Crystal  Space group  Case  Functional  Result  expt.
titanium dioxide  P4_2/nmc, #137  -  GW (G0W0@PBE)  calculated smallest direct gap 3.887 eV  TiO2 (anatase, I41/amd): smallest direct gap 3.5 eV
L12 NiAu3  Pm-3m, #221  -  EAM (force field)  lowest optical phonon at the zone centre (negative if imaginary) 82.92 cm⁻¹  -
CdZnGa4O8  C2/m, #12  (001)-plane biaxial strain: +0.5%  SevenNet-0 (machine-learned potential)  volume 11 Å³/atom  -
lithium scandium tetrafluoride  R-3m, #166  at 7.5 GPa  DFT (PBE)  volume 10 Å³/atom  -